Calculated properties

r2SCAN meta-GGA gives H interstitial in an amorphous In-Mg mixed oxide (In:Mg = 5:1 by moles of metal) (remark: a learned potential made the glass; probably too shallow; leaves out levels buried in the valence band) a site-to-site standard deviation of the filled Kohn-Sham H level, q = -1 of 0.19 eV.